{"formula": "K2Cu2ThS4", "sg": "C2/m", "xc": "DFT-r2SCAN", "mean Bader effective charge QB of K [e]": 0.82, "mean Bader effective charge QB of Cu [e]": 0.44, "mean Bader effective charge QB of Th [e]": 2.29, "mean Bader effective charge QB of S [e]": -1.20}
{"formula": "Bi₂FrNa₂Rb₃", "sg": "P3m1", "xc": "r2SCAN+rVV10", "mean Bader effective charge QB of Fr [e]": 0.56, "mean Bader effective charge QB of Rb [e]": 0.67, "mean Bader effective charge QB of Na [e]": 0.74, "mean Bader effective charge QB of Bi [e]": -2.03}
{"formula": "Na2PdTeO6", "sg": "P-31c", "xc": "DFT-r2SCAN", "mean Bader effective charge QB of Na [e]": 0.89, "mean Bader effective charge QB of Pd [e]": 1.48, "mean Bader effective charge QB of Te [e]": 3.36, "mean Bader effective charge QB of O [e]": -1.10}
{"formula": "Ba3Cu4Al2", "sg": "C2/m", "xc": "DFT-r2SCAN", "mean Bader effective charge QB of Ba [e]": 1.12, "mean Bader effective charge QB of Cu [e]": -1.17, "mean Bader effective charge QB of Al [e]": 0.65}